Computed values

| formula | case | functional | remark | N 1s XPS binding energy referred to the vacuum level of the surface before adsorption and calibrated to a single measured peak [eV] | N 1s BE shift from the substrate signal [eV] |
|---|---|---|---|---|---|
| β-Si$_3$N$_4$ (0001) facet functionalized with NH$_2$ at 6.0/nm² and NH at 6.0/nm² | N atom (in C7H14HfN3; bonded to H, N and Hf; accepting an H bond from N) of the adsorbed product of the step N-Hf(C5H5)(NMe2)2* + N2H4 → N-Hf(C5H5)(NMe2)(NHNH2)* + HNMe2 (earlier: HfCp(NMe2)3 binds at N-H and loses NMe2 as HNMe2), coverage 0.67 per nm² | HSE06 ΔSCF on r2SCAN+rVV10 geometries | its lab check passed, but had no case like this; the product may have lower forms | 402.84 | 2.40 |